DFT results

zinc-blende GaAs in F4̄3m, pair made of Ga-site Si and a vacant As site (SiGa–VAs), charge +1, spin 1/2, about Cs symmetry, nucleus: As with 4 Ga at 2.45 to 2.46 Å, 6.18 Å from the atom with the most spin, mean of 2 alike / r2SCAN on HSE06 geometries (remark: this charge is never the stable one) / quadrupole coupling eQVzz/h of ⁷⁵As: 9.70 MHz / net spin on the atom (in its Voronoi cell): 0.017 electrons